PBEsol on r2SCAN geometries run on extra Ge atom in H-free amorphous silicon oxycarbide with 9% C, defect charge 0, ensemble average over cells (remark: not checked against measurements; the glass is a bond-switching model) finished: barrier to migrate 10 Å from its lowest site = 2.85 eV
DFT-r2SCAN run on single Ir impurity in OSG (SiCOH) with a CH3/Si ratio of 1, defect charge 0, ensemble average over cells (remark: not checked against measurements; the glass is a bond-switching model; a saddle is unconfirmed) finished: barrier to migrate 10 Å from its lowest site = 2.38 eV